First-principles data

crystal; space group; case; theory; remark; electron work function [eV]
Ta4WRu; P4/mmm; (110) surface plane, 6.8 Å film; MS-B86bl; -; 4.53
LaYAg2; Fm-3m; (110) surface plane, 7.8 Å film; r²SCAN; -; 3.04
Al8Si; I4/mmm; (101) surface, 7.2 Å film; HSE12; -; 4.25
Zr4AuAg; P4/mmm; (101) surface, 12.5 Å film; r2SCAN+rVV10+SOC; -; 3.34
BaIn3Bi; I4mm; (100) surface plane, 4.9 Å film; GGA-PBEsol; doubtful: the cells may differ in a second way, such as a distortion that only some of them made, so their differences needn't come from the stated change; 3.47
BiInSb2Te6; -; As on the Te site (As_Te) (next to 1 In and 2 Sb) in a sheet, 1 in 12; r²SCAN; doubtful; 5.25
Mo4GaGeC2; P-6m2; (11-20) surface plane, 7.7 Å film; r2SCAN+SOC; -; 4.26
ScPd2In7; I4/mmm; (100) surface, 6.8 Å film; GGA-PBEsol; -; 4.27
LaPdAuGe2; P4/nmm; (100) surface plane, 6.6 Å film; HSE; -; 4.10
MoNiCu2; P4mm; (110) surface plane, 5.5 Å film; DFT-LDA; -; 4.76
BaRuP; P4/nmm; (100) surface plane, 4.0 Å film; HSE; -; 3.46
CuAuSn; F-43m; (110) surface plane, 8.6 Å film; r²SCAN; doubtful; 4.56
Ca3Zn2Ge4; C2/m; (010) surface, 8.4 Å film; r²SCAN; -; 3.42
Ni2CuAl2; P3m1; (11-20) surface, 5.9 Å film; r2SCAN+rVV10; -; 4.74
Ni3AuInBi; P3m1; (11-20) surface plane, 8.8 Å film; AM05; -; 4.20
IrCu3; P63/mmc; (10-10) surface, 13.4 Å film; TASK; -; 4.78